DFT results

| Crystal | Symmetry | Case | Theory | Remark | Result |
|---|---|---|---|---|---|
| (001) Au1 La2 Rh1 surface | P2₁/m, No. 11 | - | DFT-r2SCAN | - | surface energy 0.91 J/m2 |
| Al31HfO48 | R3 | - | DFT-HSE06 | - | theoretical band gap 1.49 eV |
| Nb12O29 | C2/m | - | DFT-r2SCAN | - | formation energy -2.88 eV/atom |
| Pr3GaO6 | Cmc21 | (110) surface | the study of adsorption in HSE06+D4 (starting from r2SCAN's structures) | at this coverage | adsorption energy of H by HSE06+D4 0.601 eV |